Computed values

(11-20) AgInTe2 surface (R3m, rhombohedral), 8.8 Å thick layer by DFT (PBEsol) → surface energy 0.24 J m-2